First-principles data

r²SCAN run on Mo5PtAl2 (space group P-4m2) finished: ab-plane electron-phonon resistivity at 300 K = 65.36 μΩ-cm, c-axis resistivity due to electron-phonon scattering at 300 K = 82.93 μΩ-cm, electron-phonon coupling strength λ = 0.962, electronic mean free path at T = 300 K = 2.405 nm
HSE run on monoclinic Pt3Ru6NbTa2 (space group No. 12), at p = 6 GPa finished: calculated VBM–CBM gap = 0.00 eV
HSE run on orthorhombic AlGa2Mn3 (space group No. 65), +3% [010]/[001] shear strain (remark: doubtful) finished: total energy per atom referenced to zero strain = 1.922 meV atom⁻¹, τ_shear = 1.194 GPa
r²SCAN run on monoclinic ordered In0.25Ga0.75P (space group No. 6), at p = 6 GPa (remark: without LO-TO splitting) finished: top zone-centre optical mode = 418 cm^-1